DFT results

We ran RPBE on BiAuBa (P63/mmc) and found that its G_Hill is 20.51 GPa, its Young's modulus E in the Hill approximation is 51.91 GPa, its single-crystal elastic constant C11 is 85.05 GPa, its single-crystal elastic constant C12 is 40.12 GPa, its single-crystal elastic constant C13 is 15.10 GPa and its single-crystal elastic constant C33 is 46.79 GPa. We ran vdW-DF on a sheet of VTeSe (two layers, turned 180°, Se over a hollow) (remark: doubtful) and found that its average DOS within approximately ±0.2 eV of the Fermi level is 0.282 states/eV per atom and its spin polarization near the Fermi level is -37.70 %. When NbHf5 (Cm) is calculated with PBE, the formation energy per atom is 0.09 eV atom⁻¹. We ran LDA on NiCoSi4 (R-3m) and found that its V/N is 12.3 Å3/atom. When a two-dimensional (2D) nanosheet of TiS2 (two layers, turned 180°, S over S) is calculated with vdW-DF2, the adhesion energy between the two layers is 0.282 J/m^2. We ran PET-OMat-S (machine-learned potential) on Cd2Hg2SeSTe2 (Pmm2) (1 + 1 superlattice) and found that its incompressibility is 39 GPa. We ran PBE+D3(BJ) on Zr2S2TeSe (P3m1) (remark: doubtful) and found that its V/N is 23.9 Å3/atom. We ran PBE+D3(BJ) on VAlSe2S2 (Pm) (1 + 1 superlattice) and found that its formation energy per atom is -0.75 eV atom⁻¹. We ran PBE+D3 on a sheet of BiSbSTe2 (remark: doubtful: it includes the strain energy of another functional's geometry) and found that its formation energy per atom is -0.19 eV atom⁻¹. When Re4Nb2TiTa (P21/m) (2 + 2 superlattice) is calculated with MACE-MPA-0 (machine-learned potential), the V/N is 16.0 Å3/atom. We ran SevenNet-l3i5 (machine-learned potential) on RbAu3PBr (P3m1) and found that its formation energy per atom is -0.38 eV atom⁻¹. We ran r²SCAN on NbTiCN (P3m1) and found that its formation energy per atom is -1.18 eV atom⁻¹. When SnTiO4 (I-4m2) (1 + 1 superlattice) is calculated with PBEsol, the relative permittivity εr (electronic contribution, averaged over directions) is 5.333, the long-wavelength refractive index n∞ averaged over polarisation directions is 2.309 and the Δn (ne − no) is -0.076. We ran PBE on Fe2MnCoB4 (Pm) (1 + 1 superlattice) and found that its D_calc is 6.963 g/cm3, its average nearest-neighbor distance is 1.966 angstrom, its cell length a is 4.000 angstrom, its unit-cell edge length b is 2.975 angstrom, its c lattice constant is 5.387 angstrom and its lattice angle β of the conventional cell is 90.65 deg. When Sn2RbCsBr6 (P4/mmm) (2 + 2 superlattice) is calculated with LDA (remark: doubtful: the gap is so narrow that the bands may be inverted), the direction-averaged hole mass mh (harmonic mean) is 0.030 m0. When MgCdTe2 (P-4m2) is calculated with PBEsol, the V/N is 33.8 Å3/atom. When ZrHfLaRbO6 (Cm) (1 + 1 superlattice) is calculated with PBE (remark: doubtful), the electron effective mass is 0.79 m0. We ran MS2 on W4GeSi7 (Imm2) and found that its average DOS within approximately ±0.4 eV of the Fermi level is 0.135 states/eV per atom. When InGaSbBi (P3m1) (3 + 3 superlattice) is calculated with PBEsol, the D_calc is 6.446 g/cm3, the average nearest-neighbor distance is 2.758 angstrom, the cell length a is 4.544 angstrom, the c lattice constant is 22.27 angstrom, the average distance from In to its 4 nearest neighbors is 2.838 angstrom and the average distance from Ga to its 4 nearest neighbors is 2.734 angstrom. Experiment gives Ni (Fm-3m) a saturation moment per atom of 0.6 μB (bulk). We ran PBE on γ-Ni and found that its magnetization M is 0.62 μ_B/atom. When a two-dimensional (2D) nanosheet of SnSb2Te4 is calculated with HSE06@PBE, the theoretical smallest direct gap is 0.941 eV. We ran HSE06+D3(BJ)-ATM on Ta2ScLaO8 (Cm) and found that its theoretical E_gap is 4.98 eV. We ran PBEsol on NbTaC2 (P321) and found that its D_calc is 10.39 g/cm3, its average nearest-neighbor distance is 2.154 angstrom, its cell length a is 5.244 angstrom, its c lattice constant is 5.995 angstrom and its average distance from C to its 5 nearest neighbors is 2.175 angstrom. We ran PBEsol on PdCo (P-3m1) (2 + 2 superlattice) and found that its D_calc is 10.82 g/cm3, its average nearest-neighbor distance is 2.490 angstrom, its cell length a is 2.642 angstrom, its c lattice constant is 8.400 angstrom, its average distance from Co to its 12 nearest neighbors is 2.566 angstrom and its average distance from Pd to its 12 nearest neighbors is 2.673 angstrom. We ran PBEsol on Zn2SeS (P3m1) (2 + 2 superlattice) and found that its V/N is 20.8 Å3/atom. We ran rev-vdW-DF2 on a sheet of WSe2 (two layers, turned 180°, Se over W) and found that its CBM depth below vacuum is 3.90 eV. When WAlN2 (P3m1) is calculated with PBE, the average DOS within approximately ±0.4 eV of the Fermi level is 0.552 states/eV per atom. When a sheet of PtSe2 (two layers, parallel, Se over Pt) is calculated with PBE+rVV10L, the CBM depth below vacuum is 4.55 eV. When AlGaSb2 (Cm) is calculated with PBEsol, the electron effective mass is 0.12 m0. We ran PET-MAD-S 1.6 (machine-learned potential) on SnCs2Br3Cl3 (R3m) (1 + 1 superlattice) and found that its G_Hill is 5.13 GPa, its Young's modulus E in the Hill approximation is 13.32 GPa, its maximum phonon frequency at Γ (simulation cell) is 286.3 cm^-1, its isotropic Poisson ratio (VRH) is 0.299, its speed of sound (longitudinal, polycrystalline) is 2.136 km s⁻¹ and its vt (polycrystal) is 1.145 km s⁻¹. When marcasite-type FeSe2 is calculated with PBEsol (remark: doubtful), the static εr is 34.8. We ran PBE+D3(BJ) on Mo2TeSSe2 (R3m) (1 + 1 superlattice) and found that its single-crystal elastic constant C33 is 59.45 GPa, its single-crystal elastic constant C44 is 22.45 GPa and its isotropic Poisson ratio (VRH) is 0.210.